First-principles data

transition-state theory on optB88-vdW//r2SCAN+rVV10 gives the reaction O-H* + MoCl5 → O-MoCl4* + HCl at a full inhibitor layer of butylphosphonic acid (bound by BuPO3H2 + OH* → PC4H10O3* + H2O; 4.7 per nm²), less one molecule per cell, on a-Ta₂O₅ slab with 4.7 surface OH per nm² (1.27 nm² cell, gas at 10 Pa) (remark: not checked against measurements; from a constrained structure, not a true saddle; one patch of a glass that a learned potential made; the reference layer relaxed to a lower form; the slab has a lower form; with estimated vibrations) a log10 of the rate constant of the reaction from the adsorbed state in s⁻¹ (400 °C) of -5.6.
PBEsol on rescaled r2SCAN geometries predicts that the N-O pair (interstitial N and interstitial O) in CuAl2 in I4/mcm (θ phase structure, 96-site supercell) (remark: not checked against measurements) has a binding energy (of the most stable configuration found, positive if they attract) of 0.180 eV.
PW6B95-D3(BJ)//ωB97X-D3(BJ) gives the prereaction adduct in the vapor-phase silylation MoBr₄ + SiH₄ → Mo(SiH₃)Br₃ + HBr (triplet) (remark: not checked against measurements) an enthalpy at 298 K relative to the separated reactants of -8.3 kJ/mol.
transition-state theory on PBEsol with r2SCAN+rVV10's prefactor gives a single Mo adatom on the W(110) surface whose outermost layer is one-quarter Ag (remark: not checked against measurements; the added element's arrangement is assumed) a rate per path of hopping in the easiest direction (25 °C) of 5e-22 s⁻¹, a rate per path of hopping in the easiest direction (100 °C) of 3.6e-15 s⁻¹, a rate per path of hopping in the easiest direction (250 °C) of 2.4e-07 s⁻¹ and a rate per path of hopping in the easiest direction (400 °C) of 0.0052 s⁻¹.
rev-vdW-DF2 gives the decomposition of chemisorbed or physisorbed CH₃CH₂CH₃ to surface-bound CH₃CH₂CH₂ and H on Al/Sc-terminated Al₃Sc(111) (remark: not checked against measurements) a reaction energy (each species adsorbed separately) of 0.09 eV.
HSE06 + transition-state theory with a kT/h prefactor predicts that an N dangling bond with three Ga back bonds close to the interface of Al₂O₃ on (0001) Al₀.₂₅Ga₀.₇₅N (1.0 Å into the Al0.25Ga0.75N from interface 2, the N face, (000-1), of Al0.25Ga0.75N against Al2O3, total charge +1, reaction: among the atoms of N-H + H on an anion, a step that breaks N-H and O-H and forms N-H and O-H) (remark: one path at one site in one model; a more direct path may be much lower; a higher saddle may be missing; more than one step, with one saddle converged; not checked against measurements) has a log10 of the zero-point-corrected forward rate per second (at 125 °C) of -14.8, a log10 of the zero-point-corrected forward rate per second (at 400 °C) of -3.3, a log10 of the zero-point-corrected reverse rate per second (at 125 °C) of -14.8 and a log10 of the zero-point-corrected reverse rate per second (at 400 °C) of -3.3.
r2SCAN+rVV10 predicts that a freestanding (100)-oriented film of rocksalt MgO (Fm-3m, 8 cation layers thick) (in-plane lattice relaxed, with areas as cut, bare) (remark: not checked against measurements) has an effective coordination number in cation layer 1 (counted from the surface, mean of both faces) of 5.0, an effective coordination number in cation layer 2 (counted from the surface, mean of both faces) of 6.0, an effective coordination number in cation layer 3 (counted from the surface, mean of both faces) of 6.0 and an effective coordination number in cation layer 4 (counted from the surface, mean of both faces) of 6.0.
HSE06 hybrid DFT gives a substitutional yttrium dopant (Y_Ge) in Ge (remark: an unsure finite-size correction; not converged with the cell's size; spin-orbit coupling matters here, and is left out; may be too deep; this method missed its lab check) a transition level above valence band (0/-1) of 0.07 eV and a transition level below conduction band (0/-1) of 0.69 eV.
DFT-LDA gives yttrium-doped tetragonal Hf₀.₅Zr₀.₅O₂ (space group P42/nmc) with Y on 6.25% of its cation sites and compensating vacancies on 1.56% of its O sites (clamped to the polar phase's (111) plane at +1% biaxial strain, in its own lowest orientation, one quasi-random Hf15Zr15Y2O63 cell) (remark: the same calculation in r2SCAN+rVV10 missed its lab check; the tetragonal cell is distorted, and is tetragonal only on average) an energy relative to the polar Pca21 film of 5.6 meV per formula unit.
LAK ΔSCF on r2SCAN geometries predicts that an O atom (bonded to 1 Si at 1.60 Å and 1 Ti at 1.88 Å with an angle of 142°; 1.9 Å into the amorphous SiO2 from the electrode's outer plane) in a stack of amorphous SiO2 between TiN(001) electrodes with 1.7 more O per nm² (remark: atoms' shifts narrowly missed their lab check; one small model of the interface; the oxide's binding energies are probably too high) has a core-level O 1s binding energy (from the Fermi level, calibrated to one measured line) of 530.61 eV.
B2GP-PLYP-D3(BJ)//ωB97X-D3(BJ) gives gaseous FeCp(SiH3)(CO) (name: carbonyl(cyclopentadienyl)(silyl)iron) (remark: the singlet is spin-contaminated, so the true gap may differ much; spin-contaminated) an electronic energy of the singlet relative to the triplet of 0.49 eV.
harmonic transition-state theory on RPBE//rev-vdW-DF2 predicts that the reaction CH3C(N)NC(CH2)CH2O* → CH3C(N)NC(CH2)CH2* + O* on Cu(111) has a log10 of the forward rate constant in s⁻¹ (200 °C) of 0.8, a log10 of the forward rate constant in s⁻¹ (300 °C) of 2.9, a log10 of the forward rate constant in s⁻¹ (400 °C) of 4.3 and a log10 of the backward rate constant in s⁻¹ (300 °C, per site at unit coverages) of 5.5.